DFT results

CoNi3Si4 (Pm) / PET-OMat-S (machine-learned potential) / formation energy from the elements: -0.50 eV/atom